{"compound": "Ra4Mg4SbP3H4", "space_group": "P3m1", "method": "r2SCAN meta-GGA", "average volume per atom [A^3/atom]": 24.0}